First-principles data

We ran rev-vdW-DF2 on a freestanding sheet of boron nitride (BN) [No. 42] (3L) and found that its cleavage energy E_cl is 0.37 J m-2.

When a freestanding sheet of antimony phosphate (SbPO4) [No. 11] (1-layer) is calculated with MACE-MPA-0+D3(BJ) (machine-learned potential), the cleavage energy E_cl is 0.58 J m-2.

We ran PBE+D3(BJ) on a freestanding sheet of hafnium trisulfide (HfS3) [No. 11] (2L) and found that its cleavage energy E_cl is 0.42 J m-2.

We ran LDA on a freestanding sheet of Hf2N2ClBr [No. 160] (3L) and found that its cleavage energy E_cl is 0.21 J m-2.